* Bi3FeO6 (Cmc2_1): r²SCAN+U density 8.38 g/cm³, energy above competing phases 70 meV/atom
* Ag3AsSe3 (R3c): DFT (r2SCAN) density 6.30 g/cm³, energy above competing phases 18 meV/atom, cohesive energy 2.86 eV/atom
* Ba3Fe2O6 (I4/mmm): r²SCAN+U density 5.98 g/cm³, energy above competing phases -14 meV/atom
* ReO3-type CaF6Zr: DFT (r2SCAN) density 2.62 g/cm³, energy above competing phases 37 meV/atom, cohesive energy 5.72 eV/atom
* AgAlCd2Se4 (I-42m): DFT (r2SCAN) density 5.25 g/cm³, energy above competing phases -1 meV/atom, cohesive energy 3.09 eV/atom
* Ba2TeSe2 (I4/mmm): r²SCAN+rVV10 density 5.46 g/cm³, energy above competing phases 30 meV/atom, cohesive energy 4.36 eV/atom
* SSb3Sc5 (P6_3/mcm): DFT (r2SCAN) density 5.39 g/cm³, energy above competing phases 4 meV/atom, cohesive energy 4.69 eV/atom, states at Fermi level 0.62 per eV per atom
* Li3Rh2Sn3 (R3m): DFT (r2SCAN) density 7.38 g/cm³, energy above competing phases 20 meV/atom, states at Fermi level 0.35 per eV per atom
* Be2CdSe3 (Cc): r²SCAN+rVV10 density 5.03 g/cm³, cohesive energy 3.70 eV/atom
* CoDy6Te2 (Amm2), NSP calculation: DFT (r2SCAN) density 9.10 g/cm³, states at Fermi level 1.046 per eV per atom
* Ag2HgSiSeS3 (Cm): DFT (r2SCAN) density 5.56 g/cm³, energy above competing phases 29 meV/atom, cohesive energy 3.17 eV/atom
* CoFe (Fd-3m): DFT (r2SCAN) density 8.40 g/cm³, energy above competing phases 120 meV/atom, cohesive energy 4.79 eV/atom, states at Fermi level 0.64 per eV per atom [experiment: CoFe (phase not stated): density 8.3 g/cm³ (Permendur, nominal 50% Co)]
* Dy2Ge4Tm3 (P2_1/c): DFT (r2SCAN) density 8.93 g/cm³, energy above competing phases -9 meV/atom, states at Fermi level 0.39 per eV per atom
* Co8Pt3 (I4/mmm): DFT (r2SCAN) density 13.06 g/cm³, energy above competing phases 84 meV/atom, cohesive energy 5.02 eV/atom, states at Fermi level 0.75 per eV per atom
* Ni7Zr2 (C2/m): DFT (r2SCAN) density 8.66 g/cm³, energy above competing phases -6 meV/atom, cohesive energy 5.29 eV/atom, states at Fermi level 0.791 per eV per atom
* Ag3F12Mg4 (Im-3): DFT (r2SCAN) density 4.63 g/cm³, energy above competing phases 22 meV/atom, cohesive energy 4.22 eV/atom, states at Fermi level 0.80 per eV per atom
* CoNi2Ta (Amm2): DFT (r2SCAN) density 12.49 g/cm³, energy above competing phases 12 meV/atom, cohesive energy 5.75 eV/atom, states at Fermi level 0.24 per eV per atom
* β-GaO(OH) (Pmn21): DFT (r2SCAN) density 5.39 g/cm³, energy above competing phases 14 meV/atom, cohesive energy 4.39 eV/atom [experiment: GaO(OH) (orthorhombic, Pnma): density 5.23 g/cm³ (298 K)]
* Ba2CaO3 (Fddd): DFT (r2SCAN) density 5.38 g/cm³, energy above competing phases 84 meV/atom, cohesive energy 5.27 eV/atom
* BaF2O7Si2Y2 (P-1): DFT (r2SCAN) density 4.63 g/cm³, energy above competing phases -7 meV/atom, cohesive energy 6.61 eV/atom
* Bi3LaTe6 (P2_1/m): r²SCAN+rVV10 density 7.14 g/cm³, energy above competing phases 27 meV/atom, cohesive energy 3.34 eV/atom
* β-BaHfO8P2: DFT (r2SCAN) density 4.66 g/cm³, energy above competing phases 8 meV/atom, cohesive energy 6.25 eV/atom
* Ba3Al3N5 (P-1): DFT (r2SCAN) density 5.24 g/cm³, energy above competing phases 42 meV/atom, cohesive energy 4.89 eV/atom
* Ca2Pb6Zn3 (Cmcm): DFT (r2SCAN) density 8.52 g/cm³, energy above competing phases 116 meV/atom, cohesive energy 2.51 eV/atom, states at Fermi level 0.28 per eV per atom
* 2H-SiC (P63mc): r²SCAN+rVV10 density 3.23 g/cm³, energy above competing phases -319 meV/atom, cohesive energy 6.58 eV/atom [experiment: density 3.18 g/cm³ (α (2H), single crystal, whiskers); SiC (phase not stated): cohesive energy 295 kcal/mol]
* Cu3NaO12Ru4 (Im-3): DFT (r2SCAN) density 6.69 g/cm³, energy above competing phases -6 meV/atom, cohesive energy 4.73 eV/atom, states at Fermi level 0.25 per eV per atom
* Bi3In4P (P-43m): r²SCAN+rVV10 density 6.75 g/cm³, energy above competing phases 52 meV/atom, cohesive energy 2.79 eV/atom, states at Fermi level 0.01 per eV per atom
* GeMgNa2O4 (P2/c): r²SCAN+U density 4.21 g/cm³
* antiperovskite Co3NZn: DFT (r2SCAN) density 8.27 g/cm³, energy above competing phases -24 meV/atom, cohesive energy 4.14 eV/atom, states at Fermi level 0.50 per eV per atom
* AuO2Rb (Cmcm): DFT (r2SCAN) density 6.02 g/cm³, energy above competing phases -114 meV/atom, cohesive energy 3.32 eV/atom [experiment: density 6.2 g/cm³ (KCuO2 type, X-ray diffraction)]
* rock-salt ZrN (Fm-3m): DFT (r2SCAN) density 7.25 g/cm³, energy above competing phases 16 meV/atom, cohesive energy 7.17 eV/atom, states at Fermi level 0.32 per eV per atom [experiment: density 7.32 g/cm³ (cubic, 293 K), cohesive energy 7.52 eV per atom (NaCl type)]
* AlFeSi2 (Cmce): DFT (r2SCAN) density 4.52 g/cm³, energy above competing phases 118 meV/atom, cohesive energy 4.50 eV/atom, states at Fermi level 0.04 per eV per atom